| Formula | Space group | Theory | Result |
|---|---|---|---|
| Ba2ThF8 | I4/mmm, No. 139 | r²SCAN | F 2p PDOS per atom integrated over occupied states 5.6; centroid of the occupied F 2p PDOS (E_VBM = 0) -0.98 eV |
| Y6GeSe3S2 | C2/m, No. 12 | r²SCAN | EFG tensor eigenvalue Vzz for S 0.50 ×10²¹ V/m²; asymmetry parameter of the electric field gradient at S 0.06; magnitude of the S quadrupole coupling constant 0.835 MHz; highest S NQR frequency 0.418 MHz |
| SrMg4Pd2 | P4_2/mnm, No. 136 | r²SCAN | bulk modulus 54 GPa |
| TaRu3 | P-6m2, No. 187 | r²SCAN | DOS(EF) (with SOC) 0.92 per eV per atom; E_coh (SOC) 6.42 eV atom⁻¹ |
| Sc2Mg2Ru | I4/mmm, No. 139 | r²SCAN | bare Drude plasma energy 4.44 eV; lowest principal unscreened plasma frequency 4.02 eV; lowest plasmon energy 11.93 eV; −ε1/ε2 at 633 nm 0.27; solar absorptance of an opaque sample 39 %; luminous transmittance of a 10 nm thick film 26 % |
| Sc3Au4Si4 | Immm, No. 71 | r²SCAN | shortest Si–Si bond length 2.39 Å; shortest Au–Si distance 2.42 Å; shortest Sc–Si distance 2.90 Å |
| Ba3Pd4Bi2As2 | P-3m1, No. 164 | r²SCAN+rVV10 | position of the reflectivity dip 610 nm; reflectivity at the dip wavelength 39 % |
| NiP4 | C2/m, No. 12 | r²SCAN | bulk modulus 110 GPa |
| Sr2Cu3O5 | Cmmm, No. 65 | r²SCAN | electron effective mass m* 3.10 m0 |
| SrZrTaIr2 | I-4m2, No. 119 | r²SCAN | average partial charge on strontium by Bader partitioning 1.35 e; average partial charge on zirconium by Bader partitioning 1.53 e; average partial charge on tantalum by Bader partitioning 1.11 e; average partial charge on iridium by Bader partitioning -1.99 e |
| V4W3Mo4 | I4/mmm, No. 139 | r²SCAN | G 97.8 GPa; modulus of elasticity in tension 260 GPa; Poisson's coefficient ν 0.33; density 11.6 g/cm^3; bulk modulus (K) 256 GPa; universal anisotropy index (5G_V/GR + KV/KR − 6) 0.58 |
| C19H16BrP | P2_1, No. 4 | r²SCAN+rVV10 | EFG tensor eigenvalue Vzz for P -11.6 ×10²¹ V/m²; asymmetry parameter of the electric field gradient at P 0.05; EFG tensor eigenvalue Vzz for Br 74.2 ×10²¹ V/m²; asymmetry parameter of the electric field gradient at Br 0.13; magnitude of the Br quadrupole coupling constant 554 MHz; highest Br NQR frequency 278 MHz |
| YMoN3 | C2/c, No. 15 | GW (G₀W₀@r²SCAN) | calculated band-gap energy 3.09 eV |
| Ba3Bi2(PO4)4 | C2/c, No. 15 | r²SCAN | Ba 5p PDOS per atom integrated over occupied states 6.0; centroid of the occupied Ba 5p PDOS (E_VBM = 0) -9.93 eV; Bi 6s PDOS per atom integrated over occupied states 1.8; centroid of the occupied Bi 6s PDOS (E_VBM = 0) -8.24 eV; Bi 6p PDOS per atom integrated over occupied states 1.3; centroid of the occupied Bi 6p PDOS (E_VBM = 0) -4.02 eV |
| LiTl2TiCl6 | C2/m, No. 12 | r²SCAN+U+rVV10 | calculated band-gap energy 1.74 eV |
| NiAuZn | Cm, No. 8 | r²SCAN | stiffness coefficient c44 83.0 GPa; stiffness coefficient c55 46.3 GPa; stiffness coefficient c66 60.5 GPa; stiffness coefficient c15 11.7 GPa; stiffness coefficient c25 4.2 GPa; stiffness coefficient c35 -13.6 GPa |